DFT results

At the Boltzmann equation in PET-OMat, on a structure that the potential relaxed and DFT didn't level, rhombohedral Cu2Th2CaP4 [R-3m, no. 166] (temperature: 300) shows a mean lattice thermal conductivity κL at 300 K (BTE, machine learning potential) of 4.78 W/mK, an average lattice thermal conductivity without isotope scattering at 300 K from the Boltzmann transport equation with a machine-learned interatomic potential of 4.85 W/mK, a mean ratio of phonon linewidth to phonon frequency at 300 K from the Boltzmann equation with MLIP force constants of 1.1 %, a relative weight of the Wigner coherence term in κ_lat at 300 K (BTE with an ML interatomic potential) of 2 %, a τ_4ph⁻¹/τ_tot⁻¹ for heat-carrying phonons at T = 300 K (machine-learned potential, Boltzmann equation) of 21 % and a thermal-conductivity-weighted median phonon mean free path at 300 K from the BTE with a machine-learning interatomic potential of 26.9 nm.
At the Boltzmann equation in PET-MAD, on a structure that the potential relaxed and DFT didn't level, Hg3Cd3Sb2Br6 [P-3m1] (temperature: 300) shows a mean lattice thermal conductivity κL at 300 K (BTE, machine learning potential) of 0.67 W/mK, a κph at 300 K along the most thermally conductive direction, from the BTE using a machine learning potential (MLP) of 0.75 W/mK, a lattice contribution to the thermal conductivity at 300 K, minimized over direction (Boltzmann equation, ML interatomic potential) of 0.49 W/mK, a ratio of κL along the most conductive direction to that along the least conductive at 300 K (Boltzmann transport, ML interatomic potential) of 1.52, an average lattice thermal conductivity without isotope scattering at 300 K from the Boltzmann transport equation with a machine-learned interatomic potential of 0.67 W/mK and a mean ratio of phonon linewidth to phonon frequency at 300 K from the Boltzmann equation with MLIP force constants of 4.9 %.